Task: estimate the DD-RSH-CAM result for Au incorporated on the Zr sublattice (Au_Zr) in ordered Hf0.5Zr0.5O2 in P2_1 (an ordered alloy).
Answer: max. stable charge state q 1 e and lower limit of the stable charge states -3 e

Q: What does PBE0-D3(BJ)//ωB97X-D3(BJ) give for the gas-phase bond fission of AlH3(OH2) yielding AlH2(OH2) + H (remark: not checked against measurements)?
A: The dissociation energy at 0 K is 3.51 eV.

Task: estimate the HSE06 hybrid DFT result for Bi incorporated on the In sublattice (Bi_In) in bixbyite indium(III) oxide (on the In site with 6 O neighbours at a mean 2.19 Å, net spin 0 μB at charge +2 and 1 μB at charge +1, in a metastable form at charge +2) (remark: the host also self-traps holes; such barriers missed their lab check, and real ones can be far lower).
Answer: classical hole trapping barrier from configuration-coordinate potential energy curves, defect charge +1 before capture 0.15 eV

Task: estimate the r²SCAN+rVV10 result for the reaction La* + F* + HBr(g) → LaBr* + HF(g) at a top La atom (originally bonded to 9 F) on LaF3 (0001) (1.33 nm² cell) (remark: not checked against measurements).
Answer: reaction energy for uptake of the ligand -0.23 eV

Task: estimate the r²SCAN+rVV10 result for Al–Ge co-doped polar o-phase Hf0.5Zr0.5O2 (Pca2_1) with Al on 12.5% and Ge on 6.25% of cation sites, compensated by vacancies on 3.12% of O sites (stress-free, one quasi-random Hf13Zr13Al4Ge2O62 cell, uniform polarization reversal with the polar and spacer layers swapping roles) (remark: not checked against measurements; the polar phase is strongly distorted; the band's highest image may be no saddle; another path to the same state is lower).
Answer: transition-state energy for polarization switching, relative to the initial polar state 27.5 meV per formula unit

Q: What does HSE06 ΔSCF give for an O atom (bonded to 1 Sn at 1.97 Å, 1 In at 2.15 Å and 2 Zn at 2.15 to 2.25 Å; bonded to the added Sn; 3.6 Å into the amorphous InGaZn4O7 from the interface) at Sn on Zn's site with added H (charge +3; 3.3 Å into the amorphous InGaZn4O7 from the interface) in a stack of a-Al2O3/a-InGaZn4O7 stack (remark: atoms' shifts narrowly missed their lab check; one small model of the interface)?
A: The O 1s CLS vs. the same atom with the defect absent is 1.60 eV.

Q: What does HSE06 on r²SCAN geometries give for an O atom (bonded to 1 In and 3 Zn at 1.96 to 2.12 Å) in amorphous oxide with a metal composition of In:Ga:Zn = 2:1:3 (defect-free, quenched sample 1) (remark: such values missed their lab check; a learned potential made the glass)?
A: The ¹⁷O quadrupole coupling C_Q (eQV_zz/h) is 1.77 MHz.

Q: What does r²SCAN + dilute-defect thermodynamics with r²SCAN vibrations give for an Al interstitial (Al_i) in Zr4Al3 in P6/mmm (Al-Al dumbbell on Al's site, oriented about ⟨112⟩) (remark: not checked against measurements; uses lower magnetic states in which it wasn't relaxed)?
A: The lg cd at thermal equilibrium, 400 °C, stoichiometric material, cd per lattice site is -30.6, the log10 ceq (per lattice site) at 400 °C, Al-rich by 0.2 at.% is -25.9 and the log10 ceq (per lattice site) at 400 °C, Zr-rich by 0.2 at.% is -35.3.

Q: What does TASK give for vacant O site near the junction of Si2N2O with the (001) surface of Si (1.8 Å into the amorphous Si2N2O from interface 2, at a site bonded to 2 Si) (remark: one site in one model; a lower state of another sort isn't counted; the same calculation in HSE06 missed its lab check)?
A: The U_eff (q = +1) is 0.63 eV.

Task: estimate the HISS result for a self-trapped hole center in the peroxide configuration (q = +2) in amorphous In-Ga-Zn oxide (3:2:1 cation ratio) (on atoms within a few Å of an O site at the top of the valence band, originally bonded to Zn at 1.90 Å, Ga at 1.90 Å, Zn at 1.97 Å, In at 2.18 Å, Fermi level at the conduction band minimum, against the perfect film) (remark: a learned potential made the glass; not checked against measurements, and a related check on crystals missed; one site in one model).
Answer: energy of formation for charge state +2 3.97 eV

Q: What does ωB97M-V//ωB97X-D3(BJ) give for gaseous GaH3 (name: gallium trihydride) (remark: not checked against measurements)?
A: The adiabatic ionisation energy (cation relaxes to weakly associated fragments) is 10.24 eV, the electron affinity at the fixed neutral geometry is 0.10 eV, the adiabatic electron affinity EA_ad is 0.25 eV and the vertical photodetachment energy of the anion is 0.78 eV.

Task: estimate the LAK result for TaReSi in Ima2 (r2SCAN structure, axes c < a < b).
Answer: average Fermi velocity 3.56 ×10⁵ m/s

Task: estimate the a mean-field microkinetic model on r²SCAN+rVV10//rev-vdW-DF2 (worse than guessing on published processes) result for thermal ALD growth of RuSi by successive exposure of Ru/Si-terminated CsCl-type RuSi(110) to RuH2(PF3)4, SiHCl3 and finally H2 (doses: 10 Pa for 2 s then 100 Pa for 10 s then 100 Pa for 10 s, with 5 s purges) (remark: this model missed its lab check; growth from the precursor alone may be false; some by-products' volatility is assumed).
Answer: lower bound of the atomic layer deposition temperature window, scanned over 50–400 °C 125 °C and T_max of the ALD window (temperature scan from 50 to 400 °C) 175 °C

Q: What does r²SCAN ΔSCF on r²SCAN+rVV10 geometries give for a Co atom (in C10H10Co2O4; bonded to 3 C and Co, and to 4 Ir of the surface) of reacted dicobalt hexacarbonyl tert-butylacetylene (split into C10H10Co2O4 (on Ir), CO (on Ir and O) and CO2 (with O from the slab, with no bond to the surface)) on p(2×2)-O/Ir(111) (0.25 ML, fcc hollow) (coverage 0.98 per nm²) (remark: not checked against measurements; other products may be lower; less sure for a transition metal in a compound)?
A: The core-level Co 2p3/2 binding-energy shift (relative to Co bonded to 5 C and Co in gaseous CCTBA, after adding the adsorbate-free surface's work function) is -2.22 eV, the initial-state part of the Co 2p3/2 shift (relative to Co bonded to 5 C and Co in gaseous CCTBA, after adding the adsorbate-free surface's work function) is 0.03 eV and the final-state (screening) part of the Co 2p3/2 shift (relative to Co bonded to 5 C and Co in gaseous CCTBA, after adding the adsorbate-free surface's work function) is -2.25 eV.

Task: estimate the HSE06 on r²SCAN+rVV10 geometries result for orthorhombic Pbcn Hf0.5Zr0.5O2 (stress-free, one quasi-random Hf16Zr16O64 cell).
Answer: theoretical band-gap energy 6.30 eV

Q: What does RPBE//rev-vdW-DF2 give for an adlayer of CH3C on Ni-terminated δ-Ni2Si(100) (axes b < a < c) (1.05 nm² cell) (remark: not checked against measurements; the surface itself rearranges; lies above a mixture of thinner and denser layers in rev-vdW-DF2)?
A: The E_form per adsorbate (mean, 5.7 nm⁻², reference states CH4(g), H2(g)) is 3.19 eV.

Task: estimate the transition-state theory on r²SCAN+rVV10 result for HCOOH adsorbed on a-Al2O3 with a surface OH coverage of 7.2 per nm² (1.11 nm² cell, gas at 10 Pa) (remark: not checked against measurements; includes a surface proton's move; one patch of a glass that a learned potential made; the slab has a lower form).
Answer: log10(equilibrium coverage) of the molecularly adsorbed species at 250 °C, as a fraction of sites and with reactions neglected -1.0

Task: estimate the ωB97M-V//ωB97X-D3(BJ) result for the gas-phase dissociation PH(OMe)⁻ → PH + OCH3⁻ (remark: not checked against measurements).
Answer: dissociation energy at 0 K 2.74 eV

Task: estimate the PBEsol ΔSCF on r²SCAN+rVV10 geometries result for a C atom (in C2H5S; bonded to 3 H and C) of reacted EtSH (split into C2H5S (on Ga) and H (on N)) on bare, unpassivated (10-10) GaN (coverage 1.01 per nm²) (remark: not checked against measurements; other products may be lower).
Answer: C 1s binding energy shift relative to C bonded to 3 H and C in gas-phase ethanethiol -1.40 eV

Q: What does r2SCAN meta-GGA give for a single interstitial Mo atom in a-Ga2O3 (charge 0, mean over cells' lowest sites) (remark: a learned potential made the glass; charge or spin leaves the guest in some cells)?
A: The net atomic charge of Mo from Bader analysis is 2.05 e and the net spin moment is 2 μB.

Task: estimate the r²SCAN molecular dynamics result for the recoil ejection of SiH from the surface of hydrogen-terminated silicon (111) surface with one H on each topmost atom (kick along the outward normal to the group SiH as a whole, which has 3 Si-Si bonds to the surface and whose Si lies 1.50 Å below the highest atom, 1.15 nm² cell at 0 K, one trajectory after a recoil of 8.74 eV).
Answer: mag. moment on the SiH (atomic spheres, 7.2 fs) 0.00 μB, mag. moment on the SiH (atomic spheres, 15.06 fs) 0.00 μB, mag. moment on the SiH (atomic spheres, 25.26 fs) 0.00 μB, mag. moment on the SiH (atomic spheres, 37.77 fs) 0.36 μB, mag. moment on the SiH (atomic spheres, 56.36 fs) 0.21 μB and mag. moment on the SiH (atomic spheres, 79.9 fs) 0.25 μB

Task: estimate the TASK on r²SCAN+rVV10 geometries result for P-doped 2H-WSe2 (P63/mmc) with 1.56% of Se sites substituted (5.0×10²⁰ cm⁻³) (bulk layered crystal, periodic array of neutral dopants, at the undoped r2SCAN+rVV10 lattice, no spin-orbit coupling) (remark: not checked against measurements; the sampled k-points may miss some valleys).
Answer: distance of EF below the VB edge (undoped host, equal number of holes, jellium countercharge) 0.265 eV

Task: estimate the rev-vdW-DF2 result for the reaction Al(N(CH3)2)2* + ScBr3* → Al(N(CH3)2)2Br* + ScBr2* on Al/Sc-terminated Al3Sc(111).
Answer: Sc–Br distance in the transition state, breaking bond 2.87 Å, forming Al-Br bond distance at the TS 2.96 Å, magnitude of the imaginary vibrational wavenumber at the saddle point, slab kept rigid 82 1/cm, total net Bader charge of the adsorbed species in the TS geometry -1.13 e and ZPE(TS) − ZPE(reactant state) 0.02 eV

Q: What does transition-state theory on r²SCAN+rVV10 give for the reaction MoCp2H2 → MoH(C5H5)2* + H* (MoCp2H2 = bis(cyclopentadienyl)dihydridomolybdenum) at a full inhibitor layer of bis(dimethylamino)dimethylsilane (bound by SiMe2(NMe2)2 → SiC4H12N* + C2H6N*; 1.3 per nm²) on bare W(110) surface (1.48 nm² cell, gas at 10 Pa) (remark: not checked against measurements; from a constrained structure, not a true saddle; the inhibitors move aside, over an unknown barrier; the top may be a constrained point on the way into the layer; with estimated vibrations)?
A: The lg(A/s⁻¹) for the forward reaction of the adsorbed reactant, T = 250 °C is 12.4 and the lg(k/s⁻¹) for the reaction starting from the adsorbed state, 250 °C is -6.0.